Calculated properties

monoclinic Pt6Pd2Rh [C2/m]
functional: DFT (r2SCAN)
interband ε2 (3 eV): 9.3
interband ε2 (5 eV): 4.7

hexagonal Rh3Y [P63/mmc]
functional: DFT (r2SCAN)
interband ε2 (3 eV): 16
interband ε2 (5 eV): 7.0

cubic InAgRhSc [F-43m]
functional: DFT (r2SCAN)
interband ε2 (0.5 eV): 65
interband ε2 (0.75 eV): 31
interband ε2 (1 eV): 11
interband ε2 (1.25 eV): 14
interband ε2 (1.5 eV): 17
interband ε2 (2 eV): 10

orthorhombic Al9Pd4Sc11 [Cmmm]
functional: DFT (r2SCAN)
interband ε2 (0.5 eV): 53
interband ε2 (0.75 eV): 41
interband ε2 (1 eV): 33
interband ε2 (1.25 eV): 28
interband ε2 (1.5 eV): 26
interband ε2 (2 eV): 23